{"formula": "Li₂SiO₃", "sg": "Cmc2₁", "xc": "r²SCAN", "electronic permittivity by r2SCAN": 2.56}